DFT results

Formula  Space group  Theory  Formation energy [eV atom⁻¹]  lab value
Sb₂O₃  Pnnm, no. 58  r2SCAN+rVV10  -1.43  Sb2O3 (phase not stated): formation enthalpy = -708.8 kJ/mol (298 K)
KSiClO₃  R3m, no. 160  r2SCAN+rVV10  -2.22  -
gadolinium aluminum germanide (Gd₂AlGe₂)  C2/c, no. 15  DFT-r2SCAN  -0.79  -
calcium tin sulfide (CaSnS₂)  P4/nmm, no. 129  r2SCAN+rVV10  -1.44  -
Ra3BaSi2O4  Pmn21  DFT-r2SCAN  -2.30  -
strontium lutetium zinc oxide (SrLu₂ZnO₅)  P3m1, no. 156  HSEsol  -2.95  -
sodium cadmium iridium oxide (Na₂CdIrO₄)  P2/m, no. 10  DFT-r2SCAN  -1.31  -
LiAg2RhF6  R-3  DFT-r2SCAN  -1.86  -
RuPS  P2₁/c, no. 14  DFT-PBE  -0.60  -
VInO₄-III  -  DFT-r2SCAN  -2.29  -
yttrium ruthenium boride (YRu₂B₂)  Fddd, no. 70  DFT-r2SCAN  -0.62  -
BaPd3Si2  P6/mmm  DFT-r2SCAN  -0.67  -
cesium aluminum iodide (CsAlI₄)  P6₂22, no. 180  DFT-PBE  -1.04  -
strontium thorium fluoride (SrThF₆)  P-6m2, no. 187  PBE0  -4.19  -
titanium vanadium iron carbide (Ti₂VFe₃C)  I4₁/amd, no. 141  DFT-r2SCAN  -0.34  -
potassium cerium silver sulfide (K₂CeAg₂S₄)  C2/m, no. 12  r2SCAN+rVV10  -1.30  -
CaK₃HP₂O₈  C2/m, no. 12  DFT-r2SCAN  -2.55  -
C₄₂Bi₂O₃  P3, no. 143  r2SCAN+rVV10  -0.09  -
potassium lithium uranium fluoride (KLiUF₈)  I-4, no. 82  DFT-HSE06  -3.30  -
barium lanthanum gallium oxide (BaLaGaO₄)  Pnma, no. 62  HSEsol  -2.88  -
Ca₃La₂Tl₃ intermetallic  P6₃/mcm, no. 193  DFT-PBE  -0.35  -
niobium vanadium fluoride (NbVF₇)  R3, no. 146  r2SCAN+U  -3.24  -
yttrium hafnium fluoride (YHfF₇)  Cmcm, no. 63  DFT-r2SCAN  -4.24  -
potassium indium sulfide (KIn₅S₈)  C2/m, no. 12  DFT-r2SCAN  -0.88  -